Calculated properties

| compound | system | theory | remark | result |
|---|---|---|---|---|
| Ru(PF2)2(PF3)/Ru(0001) | - | rev-vdW-DF2 | a ligand is bound by another atom than usual | net Bader charge of the adsorbate -0.30 e; change in work function due to adsorption of one adsorbate per 1.59 nm² 0.21 eV; highest unscaled harmonic adsorbate frequency ω_max 808 1/cm |
| BCl/Rh(211) | - | rev-vdW-DF2 | - | net Bader charge of the adsorbate -0.01 e; change in work function due to adsorption of one adsorbate per 1.07 nm² 0.05 eV; highest unscaled harmonic adsorbate frequency ω_max 636 1/cm |
| CHCHNH adsorbed on Al/Ni-terminated NiAl(110) | - | rev-vdW-DF2 | - | net Bader charge of the adsorbate -1.20 e; change in work function due to adsorption of one adsorbate per 0.94 nm² -0.66 eV; highest unscaled harmonic adsorbate frequency ω_max 3452 1/cm |
| Si(CH3)(OC(CF3)(CHC(CF3)(O))) adsorbed on Ir(111) | - | rev-vdW-DF2 | - | net Bader charge of the adsorbate 0.03 e; change in work function due to adsorption of one adsorbate per 1.61 nm² 0.04 eV; highest unscaled harmonic adsorbate frequency ω_max 3029 1/cm |
| Al(tBu)3 adsorbed on α-cristobalite SiO2(101) with 4.9 single silanols per nm² | coverage 0.61 per nm², intact | r2SCAN+rVV10 | - | net Bader charge of the adsorbate 0.08 e; vacuum energy level shift on adsorption 0.22 eV |
| GaCl3 on the clean wurtzite ZnO(10-10) surface | coverage 0.75 per nm², intact | r2SCAN+rVV10 | - | net Bader charge of the adsorbate -0.01 e; vacuum energy level shift on adsorption 0.33 eV |
| dicobalt hexacarbonyl tert-butylacetylene adsorbed on Mo(110), with half a layer of O in threefold hollows (2×1) | coverage 0.55 per nm², intact | r2SCAN+rVV10 | at best metastable, as a reacted form is lower in r2SCAN+rVV10 | net Bader charge of the adsorbate -1.62 e; ΔΦ -0.18 eV |
| BH3 on a Si(100)-(2×1) slab whose dimer atoms each carry one Cl | coverage 0.85 per nm², intact | r2SCAN+rVV10 | at best metastable, as a reacted form is lower in r2SCAN+rVV10 | net Bader charge of the adsorbate -0.08 e; vacuum energy level shift on adsorption 0.04 eV |
| SiMe3(NMe2) adsorbed on hydroxylated hexagonal La2O3(0001), with 10.0 OH per nm² | coverage 0.83 per nm², intact | r2SCAN+rVV10 | one of several forms of this termination; the surface is metastable, as it has a lower form | net Bader charge of the adsorbate 0.01 e; vacuum energy level shift on adsorption -0.22 eV |
| Ti(N(CH3)2)2(NH3)Cp adsorbed on N/Ti-terminated TiN(100) | - | rev-vdW-DF2 | - | net Bader charge of the adsorbate -0.16 e; change in work function due to adsorption of one adsorbate per 1.34 nm² -0.51 eV; highest unscaled harmonic adsorbate frequency ω_max 3451 1/cm |
| N2H4 adsorbed on bare Si0.5Ge0.5(100), with buckled dimers (p(2×2)) | coverage 0.82 per nm², intact | r2SCAN+rVV10 | one random arrangement of the alloy | net Bader charge of the adsorbate -0.02 e; vacuum energy level shift on adsorption -0.45 eV |
| F2 on m-HfO2(-111) bearing 2.3 singly coordinated OH, 2.3 bridging OH and 2.3 molecular H2O per nm² | coverage 0.76 per nm², intact | r2SCAN+rVV10 | at best metastable, as a reacted form is lower in r2SCAN+rVV10 | net Bader charge of the adsorbate -0.26 e; vacuum energy level shift on adsorption 0.24 eV |
| MoN(ads) on β-Mo2N(001) (Mo/N-term.) | - | rev-vdW-DF2 | - | net Bader charge of the adsorbate -0.57 e; change in work function due to adsorption of one adsorbate per 1.08 nm² -0.10 eV; highest unscaled harmonic adsorbate frequency ω_max 718 1/cm |
| Al(CH3)3 on Al/Sc-terminated Al3Sc(111) in the presence of preadsorbed chlorine (8.6 × 10¹⁴ atoms/cm²) | 1.16 nm² cell | rev-vdW-DF2 | - | net Bader charge of the adsorbate 0.00 e; Δφ on adsorption 0.04 eV; highest unscaled harmonic adsorbate frequency ω_max 3001 1/cm |
| Al(hfac)(CH3) adsorbed on Cu(111) | hfac: hexafluoroacetylacetonate | rev-vdW-DF2 | - | net Bader charge of the adsorbate 0.28 e; change in work function due to adsorption of one adsorbate per 1.41 nm² -0.10 eV; highest unscaled harmonic adsorbate frequency ω_max 3145 1/cm |
| CO adsorbed on Si-terminated CoSi2(111) precovered with 2.7 Co per nm² | 1.12 nm² cell | rev-vdW-DF2 | the program warned about an electronic state | net Bader charge of the adsorbate -0.23 e; Δφ on adsorption 0.34 eV; highest unscaled harmonic adsorbate frequency ω_max 1984 1/cm |
| CH2N adsorbed on Ni/Si-terminated NiSi(111) | - | rev-vdW-DF2 | - | net Bader charge of the adsorbate -1.93 e; change in work function due to adsorption of one adsorbate per 1.16 nm² -0.19 eV; highest unscaled harmonic adsorbate frequency ω_max 3003 1/cm |
| Hf(cyclo[CCHCHCHCH]) adsorbed on Si-terminated HfSi(210) (axes b < c < a) | - | rev-vdW-DF2 | - | net Bader charge of the adsorbate -0.49 e; change in work function due to adsorption of one adsorbate per 1.07 nm² -0.82 eV; highest unscaled harmonic adsorbate frequency ω_max 3132 1/cm |
| OH adsorbed on amorphous Al2O3 with 7.2 OH per nm² | coverage 0.90 per nm², intact | r2SCAN+rVV10 | one small patch, and a learned potential made the glass; the surface is metastable, as it has a lower form; at best metastable, as a reacted form is lower in r2SCAN+rVV10 | net Bader charge of the adsorbate -0.34 e; vacuum energy level shift on adsorption -0.01 eV; absolute Hirshfeld spin moment of the adsorbate 0.59 μB |
| octafluorocyclobutane adsorbed on bare monoclinic ZrO2(-111) | coverage 0.75 per nm², intact | r2SCAN+rVV10 | - | net Bader charge of the adsorbate -0.04 e; vacuum energy level shift on adsorption -0.32 eV |
| SiH2Cl on Ni-terminated delta-Ni2Si(100) (axes b < a < c) | - | rev-vdW-DF2 | - | net Bader charge of the adsorbate 0.07 e; change in work function due to adsorption of one adsorbate per 1.05 nm² 0.13 eV; highest unscaled harmonic adsorbate frequency ω_max 1521 1/cm |
| atomic Co adsorbed on Co/Si-terminated CoSi(100) precovered with 9.4 SiCl per nm² | 1.17 nm² cell | rev-vdW-DF2 | - | net Bader charge of the adsorbate -0.44 e; Δφ on adsorption -0.09 eV; highest unscaled harmonic adsorbate frequency ω_max 277 1/cm |
| TiI4/hydroxylated anatase TiO2(001), terminal OH density 4.7 nm⁻² | coverage 0.78 per nm², intact | r2SCAN+rVV10 | the real surface's reconstruction is left out | net Bader charge of the adsorbate 0.10 e; vacuum energy level shift on adsorption 0.48 eV |